First-principles data

Calculations on a Ga atom (bonded to 4 O; 2.66 Å from the defect) at an O vacancy holding one H (charge +1; as H on metal; the missing O was bonded to 1 In, 1 Ga and 1 Zn; nearest metals Zn at 1.9 Å, In at 2.1 Å, Ga at 2.7 Å, Zn at 3.4 Å and Zn at 3.4 Å) in low-density non-crystalline InGaZnO₄ (mass density 5.53 g/cm³) with HSE06 on r2SCAN geometries (remark: such values missed their lab check; a learned potential made the glass; includes a lasting rearrangement of the glass) yield a nuclear quadrupole coupling constant C_Q of ⁷¹Ga of 19.9 MHz.